Formula, Case, Theory, La-N distance (center to ligand) [Å], N-La-N angle [degrees]
gaseous La(NMe2)3, name: tris(dimethylamido)lanthanum, ωB97X-D3(BJ), 2.306, 120